DFT results

We ran PET-OMAD-S (machine-learned potential) on a (0001)-oriented α-Sc surface (t_film = 5.2 Å) and found that its surface energy per unit area is 1.09 J m⁻².
When a (100)-oriented ferroelectric orthorhombic ZrO2 surface (t_film = 7.9 Å) is calculated with PBE (remark: doubtful: it includes the strain energy of another functional's geometry), the surface energy per unit area is 1.09 J m⁻². In experiments on ZrO2 (monoclinic, P21/c), the mean surface energy is 3.4 J/m² (surface enthalpy, anhydrous surface, averaged over facets, calorimetry on nanoparticles).
We ran MACE-MPA-0 (machine-learned potential) on a (010)-oriented TaTi surface [Cmmm, No. 65] (t_film = 18.6 Å) and found that its surface energy per unit area is 1.83 J m⁻².
When the (010) surface of Nb2O5 [Pmmn] (19.5 Å film) is calculated with r2SCAN, the surface energy per unit area is 0.79 J m⁻².
We ran PBE on a (100)-oriented Pd2LaSb2 surface [P4/nmm, No. 129] (t_film = 4.7 Å) and found that its surface energy per unit area is 0.63 J m⁻².
When a (10-10)-oriented FeAuTe2 surface [P-3m1, No. 164] (t_film = 14.3 Å) is calculated with PET-OMat-S (machine-learned potential), the surface energy per unit area is 0.26 J m⁻².
When the (11-20) surface of AgCuI2 [P3m1] (8.6 Å film) is calculated with MACE-MPA-0 (machine-learned potential), the surface energy per unit area is 0.02 J m⁻².
When a (10-10)-oriented Cd2MgO3 surface [P-3m1, No. 164] (t_film = 5.6 Å) is calculated with PET-OMat-S (machine-learned potential), the surface energy per unit area is 1.08 J m⁻².
When a (11-20)-oriented AlScO3 surface [R-3, No. 148] (t_film = 10.2 Å) is calculated with MACE-MPA-0 (machine-learned potential), the surface energy per unit area is 1.36 J m⁻².
When a (100)-oriented WVN2 surface [Imm2, No. 44] (t_film = 9.8 Å) is calculated with BLYP (remark: doubtful: it includes the strain energy of another functional's geometry), the surface energy per unit area is 1.97 J m⁻².
When a (0001)-oriented alpha-quartz SiO2 surface [P3221, No. 154] (t_film = 7.4 Å) is calculated with LAK (remark: doubtful: it includes the strain energy of another functional's geometry), the surface energy per unit area is 2.52 J m⁻². Experiment gives SiO2 (quartz, P3121) a mean surface energy of 0.78 J/m² (powder).
When a (110)-oriented AlOs2Ta surface [Fm-3m, No. 225] (t_film = 6.5 Å) is calculated with PBEsol, the surface energy per unit area is 3.11 J m⁻².